Simulation summary

formula  space group  case  method  density of states within about 0.4 eV of the Fermi level [states/eV per atom]
Ag2CuAu  P4/mmm  -  r2SCAN  0.264
Ti2Zn5Sn  Pbam  Cd substituting for Zn (site 3 of 3), 1 in 20  HISS  0.321
ordered In0.75Ga0.25Bi  P-43m  Zn at the Ga position (Zn_Ga), 1/4 substitution  MS-B86bl  0.434
InRh2P  Pmmn  neutral Rh antisite on the In site (Rh_In), 32-atom host supercell  HSE06  0.294